Calculated properties

We ran r2SCAN+rVV10 on r2SCAN geometries on one impact of a neutral 35 eV Ar atom on Si(100)-(2×1) with F-saturated dimers (1 F on each dimer Si) (incident along the normal, on a line that passes 1.31 Å from Si 2.5 Å below the top and 0.63 Å from Si 3.9 Å below the top, slab at 0 K) (remark: not checked against measurements; one trajectory, not a mean) and found that its lasting energy change (of the relaxed slab holding the Ar and whatever left it, at rest, over the untouched slab and the free projectile) is 5.81 eV.